| Compound | Space group | Case | Functional | Remark | Cu–Cu bond length (most elongated bond, 14% compressive strain) [angstrom] | Cu–Cu bond length (most elongated bond, 16% compressive strain) [angstrom] | Cu–Cu bond length (most elongated bond, 18% compressive strain) [angstrom] | Cu–Cu bond length (most elongated bond, 20% compressive strain) [angstrom] |
|---|---|---|---|---|---|---|---|---|
| cubic copper | #225 | under uniaxial compression along [111], all other stress components relaxed | r2SCAN meta-GGA | past the first instability in r2SCAN | 2.705 | 2.752 | 2.805 | 2.865 |